Simulation summary

crystal	symmetry	method	result
PdSn5	I4/mcm	r²SCAN	Pd–Sn nearest-neighbor distance 2.85 Å; distance between nearest tin atoms 3.02 Å
AlGaPt2Ti2	P-6m2	r²SCAN	Pt–Al nearest-neighbor distance 2.53 Å; Pt–Ga nearest-neighbor distance 2.53 Å; distance between nearest titanium atoms 2.69 Å
C7H16N2O	P21212	r²SCAN+rVV10	E_hull 56 meV per atom; crystal binding energy relative to isolated atoms 4.27 eV/atom; density 1.17 g/cc
SrAgS2O8	P-1	r²SCAN	Curie–Weiss temperature -25 K